{"formula": "reaction 3 Mo(CO)6(g) + 1/3 Si3H8(g) → Mo3Si(s) + 18 CO(g) + 4/3 H2(g)", "xc": "CCSD(T) with measured sublimation enthalpies and rev-vdW-DF2's formation energy of the solid", "ΔrH(298 K) [eV]": 6.11}
{"formula": "the reaction Rh(EtCp)(cod)(g) + 81/2 H2O2(g) → Rh(s) + 15 CO2(g) + 51 H2O(g)", "case": "cod: 1,5-cyclooctadiene", "xc": "CCSD(T) with measured sublimation enthalpies", "ΔrH(298 K) [eV]": -133.90}
{"formula": "reaction 1/2 Co2(CO)8(g) + 4 SiH2I2(g) → CoSi2(s) + 2 SiI4(g) + 4 CO(g) + 4 H2(g)", "xc": "ωB97M(2) with measured sublimation enthalpies and rev-vdW-DF2's formation energy of the solid", "remark": "the same calculation in ωB97M-V missed its lab check", "ΔrH(298 K) [eV]": 2.48}
{"formula": "the reaction WO2Cl2(g) + 5/3 Si3H8(g) → WSi2(s) + SiCl2(g) + 2 SiO(g) + 20/3 H2(g)", "xc": "ωB97M-V with measured sublimation enthalpies and rev-vdW-DF2's formation energy of the solid", "remark": "this method missed its lab check", "ΔrH(298 K) [eV]": 0.38}